Calculated properties

hafnon (HfSiO$_4$), Al$_{\mathrm{i}}$, in the lowest-energy configuration along its migration path
functional: DFT (r2SCAN)
remark: a rival form or path lies close; not checked against measurements
algebraically smallest eigenvalue of P$_{ij}$, the elastic dipole tensor, in the +1 charge state with E$_F$ at the valence-band edge (positive if the crystal expands): 15.3 eV
intermediate principal component of the defect elastic dipole in charge state +1, Fermi energy at the valence-band maximum, positive for a defect that expands the host: 16.9 eV
largest principal elastic dipole component, q = +1, Fermi level referenced to and set at the VBM (positive sign for lattice dilation): 24.4 eV

m-HfO$_2$, Mg$_{\mathrm{Hf}}$-Sc$_{\mathrm{Hf}}$, most stable configuration of each charge state
functional: DD-r2SCAN
remark: the pair may not be bound; not checked against measurements
algebraically smallest eigenvalue of P$_{ij}$, the elastic dipole tensor, in the -3 charge state with E$_F$ at the valence-band edge (positive if the crystal expands): -2.5 eV
intermediate principal component of the defect elastic dipole in charge state -3, Fermi energy at the valence-band maximum, positive for a defect that expands the host: 2.1 eV
largest principal elastic dipole component, q = -3, Fermi level referenced to and set at the VBM (positive sign for lattice dilation): 13.8 eV

β-Ga$_2$O$_3$ (C2/m), Ca$_{\mathrm{Ga}}$-N$_{\mathrm{O}}$, most stable configuration of each charge state
functional: DD-r2SCAN
remark: the supercell may bias an open shell's anisotropy; not checked against measurements
algebraically smallest eigenvalue of P$_{ij}$, the elastic dipole tensor, in the +3 charge state with E$_F$ at the valence-band edge (positive if the crystal expands): 17.4 eV
intermediate principal component of the defect elastic dipole in charge state +3, Fermi energy at the valence-band maximum, positive for a defect that expands the host: 23.1 eV
largest principal elastic dipole component, q = +3, Fermi level referenced to and set at the VBM (positive sign for lattice dilation): 33.5 eV

low quartz (SiO$_2$), F$_{\mathrm{O}}$-Mg$_{\mathrm{Si}}$, most stable configuration of each charge state
functional: DFT (r2SCAN)
remark: not checked against measurements
algebraically smallest eigenvalue of P$_{ij}$, the elastic dipole tensor, in the -1 charge state with E$_F$ at the valence-band edge (positive if the crystal expands): 1.2 eV
intermediate principal component of the defect elastic dipole in charge state -1, Fermi energy at the valence-band maximum, positive for a defect that expands the host: 2.6 eV
largest principal elastic dipole component, q = -1, Fermi level referenced to and set at the VBM (positive sign for lattice dilation): 7.8 eV

zinc-blende GaP (F$\bar{4}$3m), Ag$_{\mathrm{Ga}}$, most stable configuration of each charge state
functional: DD-r2SCAN
remark: the spin is unsure; not checked against measurements
lowest eigenvalue of the elastic dipole tensor in charge state 0 (positive for lattice expansion): -0.3 eV
middle principal value of the elastic dipole tensor P$_{ij}$ at q = 0 (positive = expands the crystal): 0.6 eV
maximum eigenvalue of the elastic dipole tensor P$_{ij}$ for q = 0 (positive = expansive): 7.3 eV

β-Si$_3$N$_4$, Hf$_{\mathrm{Si}}$-Hf$_{\mathrm{Si}}$, most stable configuration of each charge state
functional: DFT (r2SCAN)
remark: the supercell may bias an open shell's anisotropy; not checked against measurements
algebraically smallest eigenvalue of P$_{ij}$, the elastic dipole tensor, in the -1 charge state with E$_F$ at the valence-band edge (positive if the crystal expands): 28.3 eV
intermediate principal component of the defect elastic dipole in charge state -1, Fermi energy at the valence-band maximum, positive for a defect that expands the host: 39.0 eV
largest principal elastic dipole component, q = -1, Fermi level referenced to and set at the VBM (positive sign for lattice dilation): 54.2 eV

zinc-blende InP (F$\bar{4}$3m), Ru$_{\mathrm{In}}$, most stable configuration of each charge state
functional: DD-r2SCAN
remark: the spin is unsure
algebraically smallest eigenvalue of P$_{ij}$, the elastic dipole tensor, in the -1 charge state with E$_F$ at the valence-band edge (positive if the crystal expands): -10.9 eV
intermediate principal component of the defect elastic dipole in charge state -1, Fermi energy at the valence-band maximum, positive for a defect that expands the host: -4.9 eV
largest principal elastic dipole component, q = -1, Fermi level referenced to and set at the VBM (positive sign for lattice dilation): -4.9 eV

diamond cubic Si (Fd-3m), Pt on Si's site next to interstitial C, in its lowest form at each charge
functional: DFT (r2SCAN)
algebraically smallest eigenvalue of P$_{ij}$, the elastic dipole tensor, in the -1 charge state with E$_F$ at the valence-band edge (positive if the crystal expands): -9.9 eV
intermediate principal component of the defect elastic dipole in charge state -1, Fermi energy at the valence-band maximum, positive for a defect that expands the host: -6.1 eV
largest principal elastic dipole component, q = -1, Fermi level referenced to and set at the VBM (positive sign for lattice dilation): 17.3 eV

ZnTe (F$\bar{4}$3m), Cl$_{\mathrm{Te}}$-H$_{\mathrm{i}}$, most stable configuration of each charge state
functional: DD-r2SCAN
remark: the pair may not be bound; not checked against measurements
algebraically smallest eigenvalue of P$_{ij}$, the elastic dipole tensor, in the +2 charge state with E$_F$ at the valence-band edge (positive if the crystal expands): 7.4 eV
intermediate principal component of the defect elastic dipole in charge state +2, Fermi energy at the valence-band maximum, positive for a defect that expands the host: 8.7 eV
largest principal elastic dipole component, q = +2, Fermi level referenced to and set at the VBM (positive sign for lattice dilation): 9.6 eV

Au (Fm$\bar{3}$m), In$_{\mathrm{Au}}$-V$_{\mathrm{Au}}$, in the lowest-energy configuration along its migration path
functional: RPBE
remark: a rival form or path lies close; the same calculation in PBEsol missed its lab check
lowest eigenvalue of the elastic dipole tensor (positive for lattice expansion): -2.8 eV
intermediate eigenvalue of the elastic dipole tensor (positive for lattice expansion): -2.6 eV
elastic dipole tensor, max. principal value (> 0 for expansion): -2.3 eV

4H-SiC, O$_{\mathrm{C}}$-Si$_{\mathrm{C}}$, most stable configuration of each charge state
functional: DD-r2SCAN
remark: not checked against measurements
algebraically smallest eigenvalue of P$_{ij}$, the elastic dipole tensor, in the +2 charge state with E$_F$ at the valence-band edge (positive if the crystal expands): 11.6 eV
intermediate principal component of the defect elastic dipole in charge state +2, Fermi energy at the valence-band maximum, positive for a defect that expands the host: 23.0 eV
largest principal elastic dipole component, q = +2, Fermi level referenced to and set at the VBM (positive sign for lattice dilation): 31.7 eV

diamond-cubic Ge (Fd$\bar{3}$m), Sb$_{\mathrm{Ge}}$-V$_{\mathrm{Ge}}$, most stable configuration of each charge state
functional: hybrid DFT (HSE06)
lowest eigenvalue of the elastic dipole tensor in charge state 0 (positive for lattice expansion): -13.3 eV
middle principal value of the elastic dipole tensor P$_{ij}$ at q = 0 (positive = expands the crystal): -2.1 eV
maximum eigenvalue of the elastic dipole tensor P$_{ij}$ for q = 0 (positive = expansive): 2.7 eV

hexagonal La$_2$O$_3$ (P$\bar{3}$m1), Ge$_{\mathrm{La}}$-N$_{\mathrm{O}}$, most stable configuration of each charge state
functional: DD-r2SCAN
remark: the supercell may bias an open shell's anisotropy; not checked against measurements
algebraically smallest eigenvalue of P$_{ij}$, the elastic dipole tensor, in the +3 charge state with E$_F$ at the valence-band edge (positive if the crystal expands): -6.4 eV
intermediate principal component of the defect elastic dipole in charge state +3, Fermi energy at the valence-band maximum, positive for a defect that expands the host: 2.9 eV
largest principal elastic dipole component, q = +3, Fermi level referenced to and set at the VBM (positive sign for lattice dilation): 7.7 eV

cubic Y$_2$O$_3$, Al$_{\mathrm{Y}}$-V$_{\mathrm{O}}$, most stable configuration of each charge state
functional: DD-r2SCAN
remark: not checked against measurements
lowest eigenvalue of the elastic dipole tensor in charge state 0 (positive for lattice expansion): -10.9 eV
middle principal value of the elastic dipole tensor P$_{ij}$ at q = 0 (positive = expands the crystal): -7.1 eV
maximum eigenvalue of the elastic dipole tensor P$_{ij}$ for q = 0 (positive = expansive): -6.3 eV

monoclinic ZrO$_2$, La$_{\mathrm{Zr}}$-Y$_{\mathrm{Zr}}$, most stable configuration of each charge state
functional: DFT (r2SCAN)
remark: not checked against measurements
lowest eigenvalue of the elastic dipole tensor in charge state 0 (positive for lattice expansion): 17.2 eV
middle principal value of the elastic dipole tensor P$_{ij}$ at q = 0 (positive = expands the crystal): 24.2 eV
maximum eigenvalue of the elastic dipole tensor P$_{ij}$ for q = 0 (positive = expansive): 31.7 eV

Nb (Im$\bar{3}$m), Au$_{\mathrm{Nb}}$-V$_{\mathrm{Nb}}$, in the lowest-energy configuration along its migration path
functional: RPBE
remark: the same calculation in PBEsol missed its lab check
lowest eigenvalue of the elastic dipole tensor (positive for lattice expansion): -9.6 eV
intermediate eigenvalue of the elastic dipole tensor (positive for lattice expansion): -9.6 eV
elastic dipole tensor, max. principal value (> 0 for expansion): -7.5 eV

HfZrO$_4$ (Pc), La$_{\mathrm{Zr}}$-H$_{\mathrm{i}}$, ordered alloy, lowest-energy configuration for each charge state
functional: DFT (r2SCAN)
remark: not checked against measurements
lowest eigenvalue of the elastic dipole tensor in charge state 0 (positive for lattice expansion): 16.6 eV
middle principal value of the elastic dipole tensor P$_{ij}$ at q = 0 (positive = expands the crystal): 19.5 eV
maximum eigenvalue of the elastic dipole tensor P$_{ij}$ for q = 0 (positive = expansive): 21.9 eV

corundum (Al$_2$O$_3$), La$_{\mathrm{Al}}$, most stable configuration of each charge state
functional: DFT (r2SCAN)
remark: not checked against measurements
lowest eigenvalue of the elastic dipole tensor in charge state 0 (positive for lattice expansion): 18.4 eV
middle principal value of the elastic dipole tensor P$_{ij}$ at q = 0 (positive = expands the crystal): 35.2 eV
maximum eigenvalue of the elastic dipole tensor P$_{ij}$ for q = 0 (positive = expansive): 35.2 eV

fcc Ni, Re$_{\mathrm{Ni}}$-V$_{\mathrm{Ni}}$, in the lowest-energy configuration along its migration path
functional: DFT-PBEsol
remark: a rival form or path lies close; the same calculation in RPBE missed its lab check
lowest eigenvalue of the elastic dipole tensor (positive for lattice expansion): 0.2 eV
intermediate eigenvalue of the elastic dipole tensor (positive for lattice expansion): 0.4 eV
elastic dipole tensor, max. principal value (> 0 for expansion): 0.4 eV

wurtzite GaN, As$_{\mathrm{N}}$-Mn$_{\mathrm{Ga}}$, most stable configuration of each charge state
functional: DFT (r2SCAN)
remark: not checked against measurements
algebraically smallest eigenvalue of P$_{ij}$, the elastic dipole tensor, in the -1 charge state with E$_F$ at the valence-band edge (positive if the crystal expands): 24.2 eV
intermediate principal component of the defect elastic dipole in charge state -1, Fermi energy at the valence-band maximum, positive for a defect that expands the host: 24.5 eV
largest principal elastic dipole component, q = -1, Fermi level referenced to and set at the VBM (positive sign for lattice dilation): 24.5 eV

zinc-blende GaAs (F-43m), Se on As's site next to a vacancy of As, in the lowest form on its migration path
functional: hybrid DFT (HSE06)
remark: a rival form or path lies close; the same calculation in r2SCAN missed its lab check
algebraically smallest eigenvalue of P$_{ij}$, the elastic dipole tensor, in the -2 charge state with E$_F$ at the valence-band edge (positive if the crystal expands): -10.6 eV
intermediate principal component of the defect elastic dipole in charge state -2, Fermi energy at the valence-band maximum, positive for a defect that expands the host: 0.7 eV
largest principal elastic dipole component, q = -2, Fermi level referenced to and set at the VBM (positive sign for lattice dilation): 1.9 eV

wurtzite AlN (P6$_3$mc), Si$_{\mathrm{Al}}$-Zr$_{\mathrm{Al}}$, most stable configuration of each charge state
functional: DD-r2SCAN
remark: not checked against measurements
lowest eigenvalue of the elastic dipole tensor in charge state 0 (positive for lattice expansion): 4.2 eV
middle principal value of the elastic dipole tensor P$_{ij}$ at q = 0 (positive = expands the crystal): 11.3 eV
maximum eigenvalue of the elastic dipole tensor P$_{ij}$ for q = 0 (positive = expansive): 15.6 eV

MgO (Fm-3m), Ti on Mg's site next to interstitial H, in its lowest form at each charge
functional: hybrid DFT (HSE06)
remark: the supercell may bias an open shell's anisotropy; not checked against measurements
lowest eigenvalue of the elastic dipole tensor in charge state 0 (positive for lattice expansion): 6.7 eV
middle principal value of the elastic dipole tensor P$_{ij}$ at q = 0 (positive = expands the crystal): 8.1 eV
maximum eigenvalue of the elastic dipole tensor P$_{ij}$ for q = 0 (positive = expansive): 10.1 eV

BN (F-43m), Si on B's site next to Si on B's site, in its lowest form at each charge
functional: hybrid DFT (HSE06)
remark: not checked against measurements
algebraically smallest eigenvalue of P$_{ij}$, the elastic dipole tensor, in the +1 charge state with E$_F$ at the valence-band edge (positive if the crystal expands): 28.1 eV
intermediate principal component of the defect elastic dipole in charge state +1, Fermi energy at the valence-band maximum, positive for a defect that expands the host: 37.4 eV
largest principal elastic dipole component, q = +1, Fermi level referenced to and set at the VBM (positive sign for lattice dilation): 38.9 eV